Relaxed structures from a DFT study of CH adsorbed on Si-terminated NbSi2(10-12) precovered with 3.9 Si per nm²

They can include metastable forms and reference structures, such as a clean host or a free molecule. Learned potentials proposed many of the starting structures, and made any amorphous part.

A slab (Nb27Si66), relaxed in rev-vdW-DF2 with the first 45 atoms held:
93
Lattice="14.3393 0 0 -4.658 10.7008 0 0 0 25" pbc="T T F"
Si 10.837 1.617 6
Si 6.56 2.243 6.037
Si -0.275 5.184 6
Si 9.787 5.81 6.037
Si 2.952 8.751 6
Si -1.325 9.377 6.037
Si 13.782 0.504 6.487
Si 2.67 4.071 6.487
Si 5.897 7.638 6.487
Nb 8.364 0.541 6.881
Si 4.105 1.081 6.863
Nb 11.592 4.108 6.881
Si 7.332 4.648 6.863
Nb 0.479 7.674 6.881
Si 10.559 8.215 6.863
Nb 0.284 2.986 7.313
Nb 3.511 6.553 7.313
Nb 6.738 10.12 7.313
Nb 1.702 0.082 7.744
Nb 4.929 3.648 7.744
Nb 8.156 7.215 7.744
Si 9.119 3.031 7.763
Si -1.993 6.598 7.763
Si 1.234 10.165 7.763
Si 12.238 1.901 8.138
Si 1.126 5.468 8.138
Si 4.353 9.035 8.138
Si 6.803 2.023 8.588
Si 2.526 2.649 8.626
Si 10.03 5.59 8.588
Si 5.753 6.216 8.626
Si -1.082 9.157 8.588
Si 8.981 9.783 8.626
Si 9.748 0.911 9.076
Si -1.364 4.478 9.076
Si 1.863 8.045 9.076
Nb 4.331 0.947 9.47
Si 0.071 1.487 9.451
Nb 7.558 4.514 9.47
Si 3.298 5.054 9.451
Nb 10.785 8.081 9.47
Si 6.525 8.621 9.451
Nb 10.589 3.393 9.901
Nb -0.523 6.96 9.901
Nb 2.704 10.526 9.901
Nb 11.987 0.471 10.313
Nb 0.886 4.039 10.331
Nb 4.118 7.62 10.329
Si 5.081 3.457 10.35
Si 8.322 7.031 10.378
Si -2.796 10.599 10.389
Si 8.229 2.289 10.707
Si 11.469 5.851 10.72
Si 0.36 9.399 10.707
Si 6.044 6.012 11.106
Si 2.771 2.409 11.185
Si 12.842 3.059 11.216
Si 1.719 6.606 11.164
Si 9.225 9.565 11.164
Si 4.952 10.15 11.211
Si 5.793 1.357 11.509
Si 8.988 4.899 11.536
Si -2.088 8.47 11.489
Nb 6.746 8.486 12.048
Nb 0.25 1.345 12.073
Si 10.351 1.904 12.087
Nb 3.562 4.969 12.054
Si -0.679 5.453 12.109
Si 2.494 9.054 12.074
Nb 3.443 0.218 12.517
Nb 6.602 3.777 12.46
Nb 9.895 7.356 12.485
Si 12.164 0.47 12.935
Nb 7.962 0.847 12.89
Nb 11.142 4.425 12.878
Nb 0.047 7.984 12.896
Si 1.234 4.015 12.983
Si 4.21 7.477 13.018
Si 3.661 2.801 13.446
Si 6.151 6.111 13.48
Si 1.91 6.368 13.601
Si 9.43 9.682 13.646
Si 12.798 2.669 13.727
Si 8.958 3.121 13.731
Si 4.898 9.664 13.704
Si 8.524 5.478 13.8
Si -2.09 6.542 13.818
Si -2.482 8.864 13.761
Si 5.633 1.668 13.876
Si 1.168 10.05 13.882
Si 1.561 0.567 14.268
Si 7.181 9.54 14.616
Si 0.555 2.66 14.772

A slab (Nb27Si66), relaxed in rev-vdW-DF2 with the first 45 atoms held:
93
Lattice="14.3393 0 0 -4.658 10.7008 0 0 0 25" pbc="T T F"
Si 10.837 1.617 6
Si 6.56 2.243 6.037
Si -0.275 5.184 6
Si 9.787 5.81 6.037
Si 2.952 8.751 6
Si -1.325 9.377 6.037
Si 13.782 0.504 6.487
Si 2.67 4.071 6.487
Si 5.897 7.638 6.487
Nb 8.364 0.541 6.881
Si 4.105 1.081 6.863
Nb 11.592 4.108 6.881
Si 7.332 4.648 6.863
Nb 0.479 7.674 6.881
Si 10.559 8.215 6.863
Nb 0.284 2.986 7.313
Nb 3.511 6.553 7.313
Nb 6.738 10.12 7.313
Nb 1.702 0.082 7.744
Nb 4.929 3.648 7.744
Nb 8.156 7.215 7.744
Si 9.119 3.031 7.763
Si -1.993 6.598 7.763
Si 1.234 10.165 7.763
Si 12.238 1.901 8.138
Si 1.126 5.468 8.138
Si 4.353 9.035 8.138
Si 6.803 2.023 8.588
Si 2.526 2.649 8.626
Si 10.03 5.59 8.588
Si 5.753 6.216 8.626
Si -1.082 9.157 8.588
Si 8.981 9.783 8.626
Si 9.748 0.911 9.076
Si -1.364 4.478 9.076
Si 1.863 8.045 9.076
Nb 4.331 0.947 9.47
Si 0.071 1.487 9.451
Nb 7.558 4.514 9.47
Si 3.298 5.054 9.451
Nb 10.785 8.081 9.47
Si 6.525 8.621 9.451
Nb 10.589 3.393 9.901
Nb -0.523 6.96 9.901
Nb 2.704 10.526 9.901
Nb 11.992 0.483 10.326
Nb 0.883 4.033 10.342
Nb 4.12 7.614 10.325
Si 5.092 3.462 10.355
Si 8.322 7.028 10.357
Si -2.794 10.607 10.389
Si 8.232 2.29 10.716
Si 11.467 5.847 10.719
Si 0.366 9.4 10.711
Si 6.04 6.008 11.122
Si 2.766 2.408 11.188
Si 12.823 3.052 11.24
Si 1.719 6.603 11.165
Si 9.238 9.592 11.185
Si 4.948 10.142 11.167
Si 5.79 1.354 11.51
Si 9.002 4.905 11.509
Si -2.079 8.486 11.476
Nb 0.264 1.367 12.036
Si 10.366 1.896 12.075
Nb 3.56 4.962 12.055
Si -0.694 5.46 12.121
Nb 6.764 8.466 12.066
Si 2.522 9.058 12.11
Nb 3.439 0.215 12.527
Nb 6.618 3.784 12.478
Nb 9.88 7.353 12.452
Nb 7.964 0.845 12.892
Nb 11.12 4.422 12.898
Nb 0.041 7.982 12.892
Si 12.12 0.287 13.004
Si 1.222 4.03 13.001
Si 4.24 7.504 13.016
Si 3.638 2.801 13.446
Si 6.131 6.119 13.532
Si 1.945 6.413 13.604
Si 5.085 9.826 13.609
Si 12.677 2.506 13.724
Si -2.515 8.848 13.74
Si 9.364 9.654 13.711
Si 8.998 3.048 13.792
Si 8.6 5.385 13.789
Si 5.623 1.678 13.871
Si -2.086 6.537 13.857
Si 1.148 10.057 13.875
Si 1.509 0.531 14.267
Si 7.956 7.684 14.451
Si 0.468 2.621 14.723

A slab (Nb27Si66), relaxed in rev-vdW-DF2 with the first 45 atoms held:
93
Lattice="14.3393 0 0 -4.658 10.7008 0 0 0 25" pbc="T T F"
Si 10.837 1.617 6
Si 6.56 2.243 6.037
Si -0.275 5.184 6
Si 9.787 5.81 6.037
Si 2.952 8.751 6
Si -1.325 9.377 6.037
Si 13.782 0.504 6.487
Si 2.67 4.071 6.487
Si 5.897 7.638 6.487
Nb 8.364 0.541 6.881
Si 4.105 1.081 6.863
Nb 11.592 4.108 6.881
Si 7.332 4.648 6.863
Nb 0.479 7.674 6.881
Si 10.559 8.215 6.863
Nb 0.284 2.986 7.313
Nb 3.511 6.553 7.313
Nb 6.738 10.12 7.313
Nb 1.702 0.082 7.744
Nb 4.929 3.648 7.744
Nb 8.156 7.215 7.744
Si 9.119 3.031 7.763
Si -1.993 6.598 7.763
Si 1.234 10.165 7.763
Si 12.238 1.901 8.138
Si 1.126 5.468 8.138
Si 4.353 9.035 8.138
Si 6.803 2.023 8.588
Si 2.526 2.649 8.626
Si 10.03 5.59 8.588
Si 5.753 6.216 8.626
Si -1.082 9.157 8.588
Si 8.981 9.783 8.626
Si 9.748 0.911 9.076
Si -1.364 4.478 9.076
Si 1.863 8.045 9.076
Nb 4.331 0.947 9.47
Si 0.071 1.487 9.451
Nb 7.558 4.514 9.47
Si 3.298 5.054 9.451
Nb 10.785 8.081 9.47
Si 6.525 8.621 9.451
Nb 10.589 3.393 9.901
Nb -0.523 6.96 9.901
Nb 2.704 10.526 9.901
Nb 11.992 0.463 10.308
Si 5.078 3.447 10.339
Nb 0.883 4.035 10.332
Nb 4.11 7.62 10.32
Si 8.319 7.019 10.372
Si -2.796 10.598 10.389
Si 8.197 2.299 10.703
Si 11.463 5.845 10.72
Si 0.353 9.4 10.703
Si 6.037 6.023 11.113
Si 2.77 2.399 11.188
Si 12.846 3.039 11.195
Si 1.716 6.603 11.165
Si 9.247 9.561 11.158
Si 4.945 10.139 11.206
Si 5.795 1.332 11.522
Si -2.075 8.473 11.476
Si 8.975 4.895 11.62
Si 10.33 1.814 11.9
Nb 0.238 1.33 12.074
Nb 3.563 4.954 12.06
Si -0.688 5.47 12.111
Nb 6.749 8.456 12.113
Si 2.472 9.109 12.105
Nb 3.437 0.206 12.525
Nb 6.572 3.757 12.456
Nb 9.888 7.342 12.469
Si 12.157 0.28 12.915
Nb 8.009 0.874 12.92
Nb 11.174 4.364 12.86
Nb 0.052 7.988 12.888
Si 1.221 4.016 12.985
Si 4.126 7.485 12.976
Si 3.588 2.767 13.471
Si 5.826 5.978 13.539
Si 1.877 6.349 13.615
Si 9.394 9.638 13.61
Si 12.87 2.654 13.713
Si 8.831 3.504 13.691
Si 4.933 9.678 13.662
Si 8.145 5.911 13.761
Si -2.465 8.811 13.752
Si 5.603 1.663 13.87
Si -2.101 6.486 13.854
Si 1.153 10.053 13.944
Si 1.511 0.49 14.27
Si 10.534 1.803 14.289
Si 0.6 2.636 14.79

A slab (Nb27Si66), relaxed in rev-vdW-DF2 with the first 45 atoms held:
93
Lattice="14.3393 0 0 -4.658 10.7008 0 0 0 25" pbc="T T F"
Si 10.837 1.617 6
Si 6.56 2.243 6.037
Si -0.275 5.184 6
Si 9.787 5.81 6.037
Si 2.952 8.751 6
Si -1.325 9.377 6.037
Si 13.782 0.504 6.487
Si 2.67 4.071 6.487
Si 5.897 7.638 6.487
Nb 8.364 0.541 6.881
Si 4.105 1.081 6.863
Nb 11.592 4.108 6.881
Si 7.332 4.648 6.863
Nb 0.479 7.674 6.881
Si 10.559 8.215 6.863
Nb 0.284 2.986 7.313
Nb 3.511 6.553 7.313
Nb 6.738 10.12 7.313
Nb 1.702 0.082 7.744
Nb 4.929 3.648 7.744
Nb 8.156 7.215 7.744
Si 9.119 3.031 7.763
Si -1.993 6.598 7.763
Si 1.234 10.165 7.763
Si 12.238 1.901 8.138
Si 1.126 5.468 8.138
Si 4.353 9.035 8.138
Si 6.803 2.023 8.588
Si 2.526 2.649 8.626
Si 10.03 5.59 8.588
Si 5.753 6.216 8.626
Si -1.082 9.157 8.588
Si 8.981 9.783 8.626
Si 9.748 0.911 9.076
Si -1.364 4.478 9.076
Si 1.863 8.045 9.076
Nb 4.331 0.947 9.47
Si 0.071 1.487 9.451
Nb 7.558 4.514 9.47
Si 3.298 5.054 9.451
Nb 10.785 8.081 9.47
Si 6.525 8.621 9.451
Nb 10.589 3.393 9.901
Nb -0.523 6.96 9.901
Nb 2.704 10.526 9.901
Nb 12.009 0.476 10.332
Nb 0.884 4.056 10.33
Nb 4.112 7.619 10.294
Si 5.089 3.467 10.352
Si 8.322 7.03 10.368
Si -2.791 10.571 10.355
Si 8.241 2.286 10.731
Si 11.468 5.859 10.722
Si 0.312 9.414 10.716
Si 6.039 6.018 11.109
Si 2.723 2.428 11.202
Si 12.807 3.04 11.192
Si 1.72 6.576 11.19
Si 9.227 9.563 11.196
Si 4.942 10.173 11.186
Si 5.795 1.35 11.506
Si 9.013 4.893 11.508
Si -2.168 8.457 11.723
Nb 0.255 1.364 12.011
Nb 6.715 8.475 12.035
Si 10.412 1.92 12.15
Nb 3.595 4.998 12.058
Si 2.46 9.09 12.084
Si -0.708 5.462 12.191
Nb 3.408 0.228 12.475
Nb 6.593 3.796 12.482
Nb 9.826 7.361 12.483
Nb 7.953 0.865 12.898
Nb 11.163 4.439 12.888
Si 4.172 7.544 12.91
Nb 0.074 7.968 12.855
Si 12.021 0.198 12.956
Si 0.892 3.804 13.005
Si -3.628 9.897 13.256
Si 3.634 2.802 13.426
Si 6.023 6.078 13.567
Si -2.154 6.852 13.648
Si 13.004 2.742 13.684
Si 8.532 5.398 13.749
Si 2.044 6.499 13.696
Si 5.046 9.845 13.732
Si 8.969 3.066 13.817
Si 1.05 10.075 13.848
Si 5.606 1.688 13.871
Si 8.347 8.739 14.114
Si 13.701 0.553 14.634
Si 2.386 4.361 14.726
Si 6.191 8.068 14.903

A slab (CHNb27Si66), relaxed in rev-vdW-DF2 with the first 45 atoms held:
95
Lattice="14.3393 0 0 -4.658 10.7008 0 0 0 22.5" pbc="T T F"
Si 10.837 1.617 6
Si 6.56 2.243 6.037
Si -0.275 5.184 6
Si 9.787 5.81 6.037
Si 2.952 8.751 6
Si -1.325 9.377 6.037
Si 13.782 0.504 6.487
Si 2.67 4.071 6.487
Si 5.897 7.638 6.487
Nb 8.364 0.541 6.881
Si 4.105 1.081 6.863
Nb 11.592 4.108 6.881
Si 7.332 4.648 6.863
Nb 0.479 7.674 6.881
Si 10.559 8.215 6.863
Nb 0.284 2.986 7.313
Nb 3.511 6.553 7.313
Nb 6.738 10.12 7.313
Nb 1.702 0.082 7.744
Nb 4.929 3.648 7.744
Nb 8.156 7.215 7.744
Si 9.119 3.031 7.763
Si -1.993 6.598 7.763
Si 1.234 10.165 7.763
Si 12.238 1.901 8.138
Si 1.126 5.468 8.138
Si 4.353 9.035 8.138
Si 6.803 2.023 8.588
Si 2.526 2.649 8.626
Si 10.03 5.59 8.588
Si 5.753 6.216 8.626
Si -1.082 9.157 8.588
Si 8.981 9.783 8.626
Si 9.748 0.911 9.076
Si -1.364 4.478 9.076
Si 1.863 8.045 9.076
Nb 4.331 0.947 9.47
Si 0.071 1.487 9.451
Nb 7.558 4.514 9.47
Si 3.298 5.054 9.451
Nb 10.785 8.081 9.47
Si 6.525 8.621 9.451
Nb 10.589 3.393 9.901
Nb -0.523 6.96 9.901
Nb 2.704 10.526 9.901
Nb 11.997 0.486 10.319
Si 5.094 3.427 10.344
Nb 0.877 4.047 10.346
Nb 4.117 7.624 10.322
Si 8.322 7.032 10.352
Si -2.805 10.604 10.363
Si 8.209 2.288 10.72
Si 11.472 5.846 10.727
Si 0.366 9.405 10.696
Si 6.028 6.008 11.119
Si 4.955 10.146 11.148
Si 2.736 2.436 11.226
Si 12.821 3.061 11.239
Si 1.72 6.599 11.162
Si 9.243 9.599 11.177
Si 9.019 4.924 11.483
Si -2.075 8.473 11.467
Si 5.739 1.305 11.689
Nb 0.264 1.373 12.03
Si 10.333 1.935 12.104
Nb 3.578 4.959 12.057
Nb 6.767 8.465 12.061
Si -0.676 5.452 12.166
Si 2.487 9.072 12.171
Nb 3.385 0.207 12.444
Nb 9.879 7.364 12.44
Nb 6.591 3.774 12.5
Nb 7.975 0.84 12.878
Nb 11.119 4.426 12.912
Nb 0.04 8.011 12.887
Si 12.111 0.298 12.993
Si 1.286 3.998 13.009
Si 4.269 7.506 12.985
Si 4.229 2.649 13.219
Si 6.171 6.128 13.533
Si 1.982 6.473 13.59
Si 5.119 9.852 13.582
Si 12.692 2.516 13.719
Si -2.529 8.848 13.732
Si 9.368 9.674 13.701
Si 0.974 10.377 13.698
Si 8.646 5.407 13.761
Si 8.99 3.041 13.949
Si -2.084 6.537 13.888
Si 1.525 0.55 14.229
Si 7.974 7.684 14.445
Si 0.467 2.612 14.722
C 6.729 0.609 14.828
Si 6.768 2.448 14.791
H 7.187 0.089 15.675

A slab (CHNb27Si66), relaxed in rev-vdW-DF2 with the first 45 atoms held:
95
Lattice="14.3393 0 0 -4.658 10.7008 0 0 0 22.5" pbc="T T F"
Si 10.837 1.617 6
Si 6.56 2.243 6.037
Si -0.275 5.184 6
Si 9.787 5.81 6.037
Si 2.952 8.751 6
Si -1.325 9.377 6.037
Si 13.782 0.504 6.487
Si 2.67 4.071 6.487
Si 5.897 7.638 6.487
Nb 8.364 0.541 6.881
Si 4.105 1.081 6.863
Nb 11.592 4.108 6.881
Si 7.332 4.648 6.863
Nb 0.479 7.674 6.881
Si 10.559 8.215 6.863
Nb 0.284 2.986 7.313
Nb 3.511 6.553 7.313
Nb 6.738 10.12 7.313
Nb 1.702 0.082 7.744
Nb 4.929 3.648 7.744
Nb 8.156 7.215 7.744
Si 9.119 3.031 7.763
Si -1.993 6.598 7.763
Si 1.234 10.165 7.763
Si 12.238 1.901 8.138
Si 1.126 5.468 8.138
Si 4.353 9.035 8.138
Si 6.803 2.023 8.588
Si 2.526 2.649 8.626
Si 10.03 5.59 8.588
Si 5.753 6.216 8.626
Si -1.082 9.157 8.588
Si 8.981 9.783 8.626
Si 9.748 0.911 9.076
Si -1.364 4.478 9.076
Si 1.863 8.045 9.076
Nb 4.331 0.947 9.47
Si 0.071 1.487 9.451
Nb 7.558 4.514 9.47
Si 3.298 5.054 9.451
Nb 10.785 8.081 9.47
Si 6.525 8.621 9.451
Nb 10.589 3.393 9.901
Nb -0.523 6.96 9.901
Nb 2.704 10.526 9.901
Nb 11.994 0.495 10.327
Si 5.086 3.43 10.336
Nb 0.878 4.047 10.338
Nb 4.119 7.619 10.317
Si 8.325 7.016 10.361
Si -2.805 10.603 10.365
Si 8.215 2.277 10.703
Si 11.455 5.857 10.725
Si 0.358 9.411 10.7
Si 6.039 6.018 11.114
Si 2.734 2.436 11.23
Si 12.823 3.061 11.226
Si 1.724 6.59 11.154
Si 9.234 9.603 11.171
Si 4.961 10.149 11.165
Si -2.074 8.472 11.473
Si 5.729 1.319 11.642
Si 8.989 4.889 11.565
Nb 0.262 1.38 12.035
Si 10.318 1.934 12.119
Nb 3.591 4.957 12.072
Nb 6.765 8.466 12.055
Si -0.673 5.462 12.17
Si 2.513 9.035 12.152
Nb 9.881 7.397 12.431
Nb 3.397 0.21 12.453
Nb 6.58 3.764 12.458
Nb 7.971 0.811 12.835
Nb 11.111 4.452 12.929
Nb 0.046 8.035 12.905
Si 12.118 0.307 13
Si 1.282 4.008 12.998
Si 4.289 7.513 12.982
Si 4.291 2.644 13.216
Si 6.181 6.124 13.525
Si 1.999 6.505 13.587
Si 5.115 9.836 13.613
Si 1.053 10.458 13.61
Si 12.697 2.537 13.704
Si -2.532 8.867 13.735
Si 9.39 9.712 13.689
Si 8.703 2.913 13.946
Si 8.624 5.53 13.898
Si -2.072 6.558 13.879
Si 1.517 0.558 14.245
Si 7.952 7.782 14.434
Si 6.349 2.078 14.679
Si 0.472 2.635 14.725
C 9.656 4.247 14.738
H 9.993 4.295 15.775

A slab (CHNb27Si66), relaxed in rev-vdW-DF2 with the first 45 atoms held:
95
Lattice="14.3393 0 0 -4.658 10.7008 0 0 0 22.5" pbc="T T F"
Si 10.837 1.617 6
Si 6.56 2.243 6.037
Si -0.275 5.184 6
Si 9.787 5.81 6.037
Si 2.952 8.751 6
Si -1.325 9.377 6.037
Si 13.782 0.504 6.487
Si 2.67 4.071 6.487
Si 5.897 7.638 6.487
Nb 8.364 0.541 6.881
Si 4.105 1.081 6.863
Nb 11.592 4.108 6.881
Si 7.332 4.648 6.863
Nb 0.479 7.674 6.881
Si 10.559 8.215 6.863
Nb 0.284 2.986 7.313
Nb 3.511 6.553 7.313
Nb 6.738 10.12 7.313
Nb 1.702 0.082 7.744
Nb 4.929 3.648 7.744
Nb 8.156 7.215 7.744
Si 9.119 3.031 7.763
Si -1.993 6.598 7.763
Si 1.234 10.165 7.763
Si 12.238 1.901 8.138
Si 1.126 5.468 8.138
Si 4.353 9.035 8.138
Si 6.803 2.023 8.588
Si 2.526 2.649 8.626
Si 10.03 5.59 8.588
Si 5.753 6.216 8.626
Si -1.082 9.157 8.588
Si 8.981 9.783 8.626
Si 9.748 0.911 9.076
Si -1.364 4.478 9.076
Si 1.863 8.045 9.076
Nb 4.331 0.947 9.47
Si 0.071 1.487 9.451
Nb 7.558 4.514 9.47
Si 3.298 5.054 9.451
Nb 10.785 8.081 9.47
Si 6.525 8.621 9.451
Nb 10.589 3.393 9.901
Nb -0.523 6.96 9.901
Nb 2.704 10.526 9.901
Nb 0.882 4.037 10.332
Si 8.31 7.028 10.345
Nb 4.119 7.615 10.317
Nb 11.999 0.478 10.35
Si 5.087 3.463 10.359
Si -2.797 10.604 10.384
Si 8.237 2.289 10.715
Si 11.465 5.853 10.706
Si 0.365 9.383 10.711
Si 6.037 6.006 11.113
Si 1.722 6.598 11.149
Si 2.767 2.419 11.174
Si 12.817 3.059 11.231
Si 9.256 9.608 11.223
Si 4.952 10.143 11.168
Si 5.801 1.361 11.511
Si 8.998 4.899 11.5
Si -2.128 8.482 11.538
Nb 0.284 1.407 12.026
Si 10.363 1.892 12.061
Nb 3.555 4.967 12.071
Si -0.718 5.478 12.135
Nb 6.743 8.449 12.072
Si 2.528 9.062 12.097
Nb 9.848 7.331 12.422
Nb 3.451 0.225 12.486
Nb 6.639 3.788 12.472
Nb 7.974 0.843 12.893
Nb 11.118 4.413 12.876
Nb 0.02 8.006 12.916
Si 12.198 0.247 13.032
Si 1.207 4.111 12.964
Si 4.248 7.517 12.994
Si 3.632 2.768 13.454
Si 6.114 6.104 13.524
Si 1.986 6.518 13.594
Si 5.097 9.835 13.615
Si 12.639 2.489 13.698
Si 9.017 3.031 13.815
Si 8.584 5.35 13.77
Si -2.202 6.616 13.755
Si 9.287 9.497 13.789
Si 1.149 10.084 13.841
Si 5.655 1.701 13.888
Si -2.47 8.93 13.869
Si 1.665 0.853 14.242
Si 7.907 7.58 14.505
Si 0.42 2.766 14.672
C -3.616 9.938 15.007
H -3.741 9.704 16.073

A slab (Nb27Si66), relaxed in rev-vdW-DF2 with the first 45 atoms held:
93
Lattice="14.3393 0 0 -4.658 10.7008 0 0 0 22.5" pbc="T T F"
Si 10.837 1.617 6
Si 6.56 2.243 6.037
Si -0.275 5.184 6
Si 9.787 5.81 6.037
Si 2.952 8.751 6
Si -1.325 9.377 6.037
Si 13.782 0.504 6.487
Si 2.67 4.071 6.487
Si 5.897 7.638 6.487
Nb 8.364 0.541 6.881
Si 4.105 1.081 6.863
Nb 11.592 4.108 6.881
Si 7.332 4.648 6.863
Nb 0.479 7.674 6.881
Si 10.559 8.215 6.863
Nb 0.284 2.986 7.313
Nb 3.511 6.553 7.313
Nb 6.738 10.12 7.313
Nb 1.702 0.082 7.744
Nb 4.929 3.648 7.744
Nb 8.156 7.215 7.744
Si 9.119 3.031 7.763
Si -1.993 6.598 7.763
Si 1.234 10.165 7.763
Si 12.238 1.901 8.138
Si 1.126 5.468 8.138
Si 4.353 9.035 8.138
Si 6.803 2.023 8.588
Si 2.526 2.649 8.626
Si 10.03 5.59 8.588
Si 5.753 6.216 8.626
Si -1.082 9.157 8.588
Si 8.981 9.783 8.626
Si 9.748 0.911 9.076
Si -1.364 4.478 9.076
Si 1.863 8.045 9.076
Nb 4.331 0.947 9.47
Si 0.071 1.487 9.451
Nb 7.558 4.514 9.47
Si 3.298 5.054 9.451
Nb 10.785 8.081 9.47
Si 6.525 8.621 9.451
Nb 10.589 3.393 9.901
Nb -0.523 6.96 9.901
Nb 2.704 10.526 9.901
Nb 11.996 0.485 10.326
Si 5.086 3.423 10.344
Nb 0.88 4.047 10.342
Nb 4.12 7.624 10.319
Si 8.323 7.031 10.359
Si -2.803 10.597 10.366
Si 8.218 2.282 10.714
Si 11.474 5.848 10.729
Si 0.36 9.412 10.698
Si 6.03 6.014 11.115
Si 2.728 2.42 11.21
Si 12.828 3.063 11.237
Si 1.723 6.602 11.156
Si 9.241 9.591 11.176
Si 4.949 10.151 11.166
Si 9.013 4.909 11.5
Si -2.083 8.468 11.481
Si 5.713 1.318 11.672
Nb 0.26 1.367 12.032
Si 10.369 1.913 12.079
Nb 3.583 4.967 12.063
Nb 6.756 8.47 12.06
Si 2.519 9.06 12.149
Si -0.659 5.458 12.158
Nb 3.394 0.204 12.467
Nb 6.595 3.771 12.486
Nb 9.875 7.355 12.463
Nb 7.964 0.874 12.886
Nb 11.125 4.425 12.901
Nb 0.045 8.037 12.896
Si 12.115 0.293 13.009
Si 1.29 3.995 13.001
Si 4.268 7.53 12.986
Si 4.208 2.696 13.214
Si 6.143 6.136 13.528
Si 1.982 6.49 13.588
Si 5.112 9.877 13.612
Si 1.05 10.405 13.62
Si 12.683 2.514 13.716
Si 9.365 9.675 13.692
Si 8.959 3.059 13.794
Si 8.583 5.391 13.778
Si -2.535 8.851 13.753
Si -2.08 6.548 13.864
Si 1.49 0.533 14.248
Si 7.929 7.69 14.46
Si 6.155 2.013 14.592
Si 0.467 2.622 14.72
